Simulation summary

the reaction Al(CH3)2Cl* + RhF6* → Al(CH3)2ClF* + RhF5* on Al/Rh-terminated RhAl(110) was studied in RPBE//rev-vdW-DF2 (remark: no saddle, as the path falls straight to the products; further bonds break past the saddle; the top lies below the separated reactants or products), where its Ea along the proposed path (from separately adsorbed reactants) equals -0.94 eV. the reaction WO2Cl2* + H* → WO2Cl* + HCl* on W(110) was studied in rev-vdW-DF2 (remark: this method missed its lab check; a pose with a barely broken bond is lower; probably too high; no saddle, and the path may rise further), where its Ea along the proposed path (from separately adsorbed reactants) equals 2.07 eV.